Simulation summary

hybrid DFT (HSE06) predicts that a regular Si-Si bond with added 2 F near the interface of SiO2 on relaxed Si0.5Ge0.5(001) (Si0.5Ge0.5 side of interface 2, d = 0.7 Å) (remark: one site in one model; not checked against measurements) has a binding energy (positive if bound) relative to 2 separate atoms of interstitial F 8.8 Å into the Si0.5Ge0.5 (Fermi level at the VBM of Si0.5Ge0.5) of 2.86 eV, a binding energy (positive if bound) relative to 2 separate atoms of interstitial F 8.8 Å into the Si0.5Ge0.5 (Fermi level at mid-gap of Si0.5Ge0.5) of 3.79 eV and a binding energy (positive if bound) relative to 2 separate atoms of interstitial F 8.8 Å into the Si0.5Ge0.5 (Fermi level at the CBM of Si0.5Ge0.5) of 2.94 eV.